Formula; Symmetry; Case; Theory; Result
ZrSn2S5Se; P3m1, no. 156; -; PBE+D3(BJ); electron band mass 0.61 m_0
B3 AlAs; -; +1.5% shear strain between [001] and [110]; GFN1-xTB (tight binding); "strain-induced change in total energy 0.568 meV/atom; stress in shear 0.569 GPa"